Computed values

| Formula | Symmetry | System | Theory | Mean distance to the nearest neighbour [Å] | Distance between the film's outermost nuclei [Å] | Shortest distance between two atoms [Å] |
|---|---|---|---|---|---|---|
| half-Heusler TiNiSi(110) surface | - | 7.8 Å thick layer | DFT-PBEsol | 2.314 | 5.849 | 2.276 |
| ordered Ga₀.₅Al₀.₅Sb(112̄0) surface | R3m, No. 160 | 6.5 Å thick layer | DFT-PBEsol | 2.655 | 4.905 | 2.640 |
| GdAgS₂(112̄0) surface | R3m, No. 160 | 6.6 Å thick layer | DFT-PBE | 2.513 | 4.791 | 2.443 |
| CrB-type ZrNi(010) surface | - | 15.0 Å thick layer | DFT-PBE | 2.644 | 12.64 | 2.600 |